Within r2SCAN+rVV10, a free-standing (011) slab of nonpolar orthorhombic (Pbcn) Hf0.5Zr0.5O2 with 8 cation layers (indices based on a 4.9 × 5.7 × 5.2 Å unit cell, layered Hf/Zr ordering, 2 adsorbed H2O per face, 38 Å² surface cell) (remark: not checked against measurements; it may have no barrier to the lower form; sensitive to the arrangement of H; only metastable) is found to have a mean bond length of OH with 2 nearest-neighbour cations at the face of higher vacuum energy of 2.15 Å and a mean net charge per OH from Bader analysis (bound to 2 cations, higher-vacuum-level face) of -0.69 e.